NaLiFe2F6 (space group Amm2, No. 38), +2% [001] uniaxial strain
functional: PBEsol
longest distance from Fe to its first shell of neighbours: 2.078 Å
mean transverse strain: -0.627 %

LaI2, two-dimensional crystal
functional: PBE
energy of formation: -1.6 eV per atom

InGaAsBi (space group R3m, No. 160)
functional: LDA
volume: 29 Å³ per atom

CoNiSe2 (space group P-3m1, No. 164), biaxially strained by +1% in the (0001) plane
functional: PET-OMat-S (machine-learned potential)
volume: 15 Å³ per atom

MoCoAl2 (space group P4/mmm)
functional: LDA
volume: 13 Å³ per atom

MgCdZn2S4 (space group P3m1, No. 156), biaxially strained by -2% in the (0001) plane
functional: r2SCAN
energy relative to the unstrained cell: 6.712 meV/atom
mean in-plane stress, positive in tension: -2.531 GPa

RbNbO3 (space group Pm-3m, No. 221), lattice parameters set to KNbO3 values
functional: GW (G0W0 from PBE)
theoretical band gap: 2.3 eV

PbZrNSb (space group P3m1, No. 156), lattice parameters set to PbZrNAs values
functional: PBE
mean distance to the nearest neighbour: 2.424 Å
mean distance from the Sb site to its first shell of neighbours: 2.899 Å